Simulation summary

## 2H-MoSe2 [P63/mmc], at 300 K
r²SCAN+rVV10 results
frequency at 50% cumulative lattice thermal conductivity: 59 1/cm
frequency at 90% cumulative lattice thermal conductivity: 122 1/cm

## CuVF6 [P-1], temp. 300 K
r2SCAN results
frequency at 50% cumulative lattice thermal conductivity: 66 1/cm
frequency at 90% cumulative lattice thermal conductivity: 325 1/cm

## barium digermanate [Cmce], temp. 600 K
r2SCAN results
frequency at 50% cumulative lattice thermal conductivity: 62 1/cm
frequency at 90% cumulative lattice thermal conductivity: 312 1/cm

## magnesium aluminate [P3m1], temp. 600 K
r2SCAN results
frequency at 50% cumulative lattice thermal conductivity: 111 1/cm
frequency at 90% cumulative lattice thermal conductivity: 210 1/cm

## Sr2LuRuO6 [P21/c], temp. 300 K
r2SCAN results
frequency at 50% cumulative lattice thermal conductivity: 61 1/cm
frequency at 90% cumulative lattice thermal conductivity: 167 1/cm

## Zr2Ru3Sb2 [R3m], temp. 600 K
r2SCAN results
frequency at 50% cumulative lattice thermal conductivity: 89 1/cm
frequency at 90% cumulative lattice thermal conductivity: 173 1/cm

## Ba3Sr3As4P2 [P-62m], temp. 600 K
r²SCAN+rVV10 results
frequency at 50% cumulative lattice thermal conductivity: 44 1/cm
frequency at 90% cumulative lattice thermal conductivity: 96 1/cm

## palladium diarsenide [C2/c], temp. 300 K
r2SCAN results
frequency at 50% cumulative lattice thermal conductivity: 51 1/cm
frequency at 90% cumulative lattice thermal conductivity: 133 1/cm